Calculated properties

1. freestanding (110)-oriented Hf₀.₅Zr₀.₅O₂ thin film 8 cation layers thick, cut from the ferroelectric orthorhombic Pca2_1 phase, [001] polar axis, Hf and Zr on alternating atomic planes, NH₃ adsorbed on both surfaces at 3 per 37 Å² each: PBEsol on r²SCAN+rVV10 geometries (remark: not checked against measurements; some molecules are loosely bound and turn easily; sensitive to the arrangement of H) vacuum-level difference ΔE_vac between the two sides (absolute value) 0.01 eV
2. hydroxylated α-cristobalite SiO₂(101) (4.9 OH/nm², single silanols), etch step (*O)3Si(NH2) + HF(g) → (*O)3SiF + NH3(g) (HF replacing NH2), cell area 1.63 nm²: r²SCAN+rVV10 pre-reaction highest occupied energy level of the slab with respect to vacuum -7.45 eV, vacuum-referenced lowest unoccupied eigenvalue of the slab prior to the step -1.41 eV, highest occupied energy level of the slab relative to vacuum after the reaction step and removal of any gaseous product -8.22 eV, slab LUMO energy vs. vacuum after reaction, with any gas-phase product removed -1.53 eV
3. wurtzite Ga₀.₇₅Sc₀.₂₅N doped with 4.17% B on the cation sites, relaxed lattice parameters and positions (zero stress), one Ga₃₄Sc₁₂B₂N₄₈ SQS, no configurational averaging: LDA (remark: not checked against measurements) lattice constant a 3.215 Å, c-axis lattice constant 5.099 Å
4. rutile titanium dioxide, hydrogen interstitial, charge 0, spin 1/2, about C1 symmetry, nucleus: O with 3 Ti at 1.88 to 2.02 Å, 2.02 Å from the atom with the most spin: HSE06 ¹⁷O HFC principal value Aii (lowest in magnitude) 0.51 MHz, principal component of A(¹⁷O) with the second-largest magnitude 9.17 MHz, largest-magnitude principal value of the ¹⁷O hyperfine tensor 12.3 MHz, core-polarisation term of the isotropic ¹⁷O HFCC -1.61 MHz
5. gas-phase ion-pair dissociation e⁻ + SiClBrI₂ → SiBrI₂⁺ + Cl⁻ + e⁻: r²SCAN-D4//ωB97X-D3(BJ) (remark: not checked against measurements) thermochemical onset at 0 K 8.06 eV
6. [Al(C₂H₇O₇P₂)(H₂O)₄]²⁺(aq), octahedral, singlet, ligand bound by 2 phosphoryl O, protonated at alcohol O and phosphoryl O ×3; ligand, in any protonation state: 1-hydroxyethane-1,1-diphosphonate: ωB97M-V/SMD//B3LYP-D4 with no outer waters net atomic charge of aluminum from intrinsic atomic orbitals 1.50 e, intrinsic atomic orbital charge on the 1-hydroxyethane-1,1-diphosphonate ligand -0.33 e, average net charge per water ligand from IAO population analysis 0.21 e, highest IAO charge on any H atom 0.459 e
7. gas-phase EI fragmentation Zn(OSiH₃) + e⁻ → [SiH₃O]⁺ (rearrangement ion) + Zn + 2e⁻: r²SCAN-D4//ωB97X-D3(BJ) (remark: not checked against measurements) thermochemical onset at 0 K 8.50 eV
8. gas-phase dissociative ionization e⁻ + SeH(tBu) → Se(tBu)⁺ + H + 2 e⁻: ωB97M-V//ωB97X-D3(BJ) (remark: not checked against measurements) thermochemical onset at 0 K 11.59 eV
9. heavily doped SiGe (F-43m) with 3.12% substitution of Si by Ga ([Ga] = 7.3×10²⁰ cm⁻³), ordered alloy phase, periodic dopants in the neutral charge state, undoped r2SCAN lattice vectors, spin-orbit effects omitted: r²SCAN (remark: not checked against measurements) Ω_cell × rms hole–dopant matrix element Mkk′ for k and k′ 0.57 Å⁻¹ apart at 0.34 eV from the band edge 66 eV Å³
10. amorphous InGaZnO4 (cooled at 270 K/ps), Zn atom (bonded to 5 O; 3.89 Å from the defect) at an O vacancy holding two H (charge 0; as two H on metals; the missing O was bonded to 3 Zn; nearest metals Zn at 1.6 Å, Zn at 2.1 Å, Zn at 2.3 Å, Zn at 3.1 Å and In at 3.7 Å): LAK on r²SCAN geometries (remark: such values missed their lab check; a learned potential made the glass) electric quadrupole interaction constant C_Q(⁶⁷Zn) -9.7 MHz
11. Si(100)-(2×1), with one H on each dimer atom, reaction GeCl4 → GeCl3* + Cl* (opening one of the surface's Si-Si bonds), 1.18 nm² cell: HSE06-D3(BJ)//r²SCAN+rVV10 (remark: not checked against measurements) energy of the adsorbed products relative to the separated reactants -1.07 eV
12. perovskite SrTiO₃:Y,Nb (1 Y_Ti + 1 Nb_Ti per 4 f.u.), minimum-energy configuration among those sampled, fully optimized, P1 symmetry, a ≤ b ≤ c in pseudocubic notation: LDA (remark: not checked against measurements; omits the quantum motion that keeps real SrTiO3 non-polar; includes local shifts around the defects) average polar shift of Ti in the a direction 0.111 Å, average polar shift of Ti in the b direction 0.125 Å, mean Ti polar displacement along the c axis 0.063 Å
13. gaseous (SiMe2O)3, name: hexamethylcyclotrisiloxane: ωB97M-V//ωB97X-D3(BJ) carbon 2p content of the orbital vacated by vertical electron removal 56 %, oxygen 2p content of the orbital vacated by vertical electron removal 29 %, carbon 2s content of the orbital vacated by vertical electron removal 6 %, share of the vertical-ionization hole orbital not accounted for by the isolated atoms' occupied shells 5 %, root-mean-square orbital radius r_rms of the electron removed by vertical ionization 2.8 Å
14. adsorbed CHOH on the Si-terminated (011) facet of PtSi (axes chosen so that b < a < c): optB88-vdW//rev-vdW-DF2 (remark: the same calculation in rev-vdW-DF2 missed its lab check) formation energy relative to CH₄(g), H₂O(g) and H₂(g) 1.52 eV
15. C54 TiSi2(001) / Si-terminated fluorite NiSi2(111) junction, lowermost crystal listed first, lattice-matched at 7:12 surface cells with up to 2.5% strain, close-packed rows rotated in plane by 18° from the preceding crystal's, axes a, b, c in order of increasing length: r²SCAN + Landauer transport (remark: this method missed its lab check on sharp joins of pure metals; an idealized interface) specific resistance 2.79 fΩ m², average electron backscattering probability at the interface for incidence from the lower TiSi₂ 56.7 %, average reflection probability of electrons arriving from the overlying NiSi₂ 65.8 %, specific Landauer conductance (per unit area) 0.2194 ×10¹⁵ S/m²
16. aqueous reaction H2O2 + H14OSi9 (SMILES O[Si]12[SiH2][SiH]3[SiH2][SiH]([SiH2][SiH]1[SiH2]3)[SiH2]2) → H2O + H14O2Si9 (SMILES O[Si]12O[SiH]3[SiH2][SiH]([SiH2][SiH]([SiH2]3)[SiH2]1)[SiH2]2), purely implicit solvation in pure water, undissociated molecules at 1 M: PBE0-D3(BJ)/SMD//B3LYP-D4 (remark: checked against only a few measurements) ΔG_rxn at 25 °C -480.5 kJ mol⁻¹
17. gas-phase reaction PtF2 → PtF + F: PBE0-D3(BJ) (remark: spin-orbit coupling is treated only roughly) Pt-F bond length to the leaving ligand in the reactant 1.821 Å, total WMBO to the leaving ligand 0.79, relaxed force constant of the cleaved bond, before cleavage 520 N/m, Bader charge of the leaving ligand in the reactant -0.53 e, bond snapping energy (electronic, unrelaxed fragments) 436 kJ mol⁻¹
18. oxygen vacancy in amorphous indium–gallium–zinc oxide (In:Ga:Zn atomic ratio 4:2:3), N = 168 atoms, sample 4, EF − E_CBM = 0, with respect to ½O₂: HISS (remark: a learned potential made the glass; not checked against measurements) E_f + Em (lowest formation energy, long-range migration barrier), q = +2 4.41 eV
19. product complex of the gas-phase reaction Al(CH3CH(CH3)O)(CH3)2 + Si(OH)(OSiH3)3 → Al(CH3CH(CH3)O)(CH3)(OH) + Si(CH3)(OSiH3)3, singlet; second reactant: a molecular model of a lone silanol; surface modeled: silica: ωB97X-D3(BJ) distance between the Si and C atoms that become bonded in the reaction 1.84 Å, Si–C Mayer BO (bond made in the reaction) 1.24
20. the reaction HI* → H* + I* on Rh(111) precovered with 6.0 I per nm², 1.01 nm² cell: harmonic transition-state theory on optB88-vdW//rev-vdW-DF2 (remark: the same calculation in rev-vdW-DF2 missed its lab check on clean surfaces' barriers; any barrier to entering the layer is left out; the saddle is mainly another motion than the bond's breaking) log10(reaction probability per collision from the gas) at 300 °C, site blocking by the layer ignored 0.0
21. isolated system of one neutral manganese atom and one neutral indium atom, zero of energy at infinitely separated atoms, lowest electronic state obtained: scalar-relativistic ωB97M-V (remark: not checked against measurements) V(r = 1.3 Å) 45.99 eV, V(r = 1.4 Å) 31.04 eV, V(r = 1.5 Å) 20.59 eV, V(r = 1.6 Å) 13.73 eV, V(r = 1.8 Å) 6.162 eV, V(r = 2 Å) 2.840 eV
22. adlayer of CuCp on Al-terminated θ-CuAl2(001), supercell area of 1.46 nm²: rev-vdW-DF2 (remark: not checked against measurements) ΔEf per adsorbate at 4.8 nm^-2 vs. Cu(s), CH₄(g), H₂(g), mean 5.84 eV, ΔEf per adsorbate at 5.5 nm^-2 vs. Cu(s), CH₄(g), H₂(g), mean 6.08 eV
23. C₂H₄⁺ + Ir(C₂H₄) + 2e⁻ fragmentation channel of gas-phase Ir(C₂H₄)₂ under electron impact: CCSD(T)//ωB97X-D3(BJ) (remark: not checked against measurements) thermochemical onset at 0 K 12.65 eV
24. gas-phase dissociation SnMe2(tBu) → SnMe2 + tBu: r²SCAN-D4//ωB97X-D3(BJ) (remark: not checked against measurements) ΔE_diss(0 K) 1.17 eV